Compound  Functional  Remark  Result
cyclo[C(CHCH₃)CCHCHCH]* + O* → cyclo[C(CHCH₂)CCHCHCH]* + OH* on Ru(101̄5)  harmonic transition-state theory on RPBE//rev-vdW-DF2  -  log10 of the forward rate constant in site⁻¹ s⁻¹ at 200 °C and unit coverages 2.4; log10 of the forward rate constant in site⁻¹ s⁻¹ at 300 °C and unit coverages 4.1; log10 of the forward rate constant in site⁻¹ s⁻¹ at 400 °C and unit coverages 5.4; log10 of the reverse reaction rate per site in s⁻¹ at unit coverages and 300 °C 2.4
AlH₃Cl* dissociation to AlH₃* + Cl* at the (110) surface of molybdenum  harmonic transition-state theory on RPBE//rev-vdW-DF2  a bond is so stretched that an adsorbate may be little more than its pieces  log10 of the forward rate coefficient in s⁻¹ at 200 °C 6.3; log10 of the forward rate coefficient in s⁻¹ at 300 °C 7.3; log10 of the forward rate coefficient in s⁻¹ at 400 °C 8.0